{"formula": "rock-salt SiC", "sg": "Fm-3m", "xc": "r²SCAN+rVV10", "remark": "doubtful: it includes the strain energy of another functional's geometry", "relative total energy (P3m1 phase taken as zero) [meV per atom]": -65.59}